DFT results

4H-CSi, Ca-for-C substitution, 4H phase, Ca displaced from the C h site on relaxation, +2 charge state, 1×10²⁰ defects per cm³, without scattering by free carriers, isotropic average by PBEsol (partly with r2SCAN force constants) + T-matrix and Boltzmann transport (remark: the same calculation in r2SCAN missed its lab check on dopants that give free carriers; the defect's scattering is probably a little low; may not be converged in the phonon mesh; rough, as its electronic state depends on the k-points) -> thermal conductivity (lattice part, 200 K) 217 W/m-K, thermal conductivity (lattice part, 400 K) 102 W/m-K, thermal conductivity (lattice part, 600 K) 72.5 W/m-K
GaInO4Zn [R3m], Mn-for-Ga substitution, ordered supercell, charge state 0, 4 unpaired spins, 1E+20 defects/cc, isotropic average by r2SCAN + T-matrix and Boltzmann transport (remark: this method missed its lab check; leaves out scattering by the defect's spin or reorientation; the real, disordered material conducts heat much less well) -> thermal conductivity (lattice part, 200 K) 40.4 W/m-K, thermal conductivity (lattice part, 400 K) 16.4 W/m-K, thermal conductivity (lattice part, 600 K) 10.2 W/m-K
TeZn, P-for-Zn substitution, net charge +1 per defect, number density 1 x 10^20/cm^3, scattering by free charge carriers excluded by r2SCAN + T-matrix and Boltzmann transport (remark: this method missed its lab check on dopants that give free carriers; the defect's scattering is probably a little low) -> thermal conductivity (lattice part, 200 K) 9.90 W/m-K, thermal conductivity (lattice part, 400 K) 5.92 W/m-K, thermal conductivity (lattice part, 600 K) 4.19 W/m-K
wurtzite GaN [P63mc], interstitial Fe, charge +2, 4 unpaired electrons, no free-carrier scattering, 1e20 defects/cm³, averaged over directions by PBEsol (partly with r2SCAN force constants) + T-matrix and Boltzmann transport (remark: the same calculation in r2SCAN missed its lab check on dopants that give free carriers; the defect's scattering is probably a little low; leaves out scattering by the defect's spin or reorientation) -> thermal conductivity (lattice part, 200 K) 132 W/m-K, thermal conductivity (lattice part, 400 K) 70.7 W/m-K, thermal conductivity (lattice part, 600 K) 51.2 W/m-K
β-N4Si3 [P63/m], Pt at an interstitial site, neutral defects, 1 × 10²⁰ cm⁻³, directionally averaged by HSE06 (partly with r2SCAN force constants) + T-matrix and Boltzmann transport (remark: the same calculation in r2SCAN missed its lab check; may not be converged in the phonon mesh; the change in the bonds probably reaches beyond the atoms calculated; this method makes the pure crystal's conductivity far too high) -> thermal conductivity (lattice part, 200 K) 133 W/m-K, thermal conductivity (lattice part, 400 K) 80.8 W/m-K, thermal conductivity (lattice part, 600 K) 56.2 W/m-K
monoclinic HfO2, As-for-O substitution, threefold-coordinated O site, charge state +1, As relaxed off-site into an interstitial–vacancy-like configuration, free-carrier scattering neglected, defect concentration 1×10²⁰ cm⁻³, directionally averaged by HSE06 (partly with r2SCAN force constants) + T-matrix and Boltzmann transport (remark: the same calculation in r2SCAN missed its lab check on dopants that give free carriers; the defect's scattering is probably a little low; the host's anharmonic force constants fit less well than usual) -> thermal conductivity (lattice part, 200 K) 13.0 W/m-K, thermal conductivity (lattice part, 400 K) 7.43 W/m-K, thermal conductivity (lattice part, 600 K) 5.40 W/m-K
AsIn, Cr-for-In substitution, 1 × 10^20 defects per cm^3, each with charge +1 and 2 unpaired electrons, no phonon scattering by free carriers by HSE06 (partly with r2SCAN force constants) + T-matrix and Boltzmann transport (remark: the same calculation in r2SCAN missed its lab check on dopants that give free carriers; the defect's scattering is probably a little low; leaves out scattering by the defect's spin or reorientation) -> thermal conductivity (lattice part, 200 K) 23.5 W/m-K, thermal conductivity (lattice part, 400 K) 13.1 W/m-K, thermal conductivity (lattice part, 600 K) 8.87 W/m-K
Si, substitutional Rh, 1 × 10²⁰ cm⁻³ neutral defects, each with 1 unpaired spin by r2SCAN + T-matrix and Boltzmann transport (remark: this method missed its lab check; leaves out scattering by the defect's spin or reorientation; rough, as its electronic state depends on the k-points) -> thermal conductivity (lattice part, 200 K) 62.8 W/m-K, thermal conductivity (lattice part, 400 K) 40.6 W/m-K, thermal conductivity (lattice part, 600 K) 30.8 W/m-K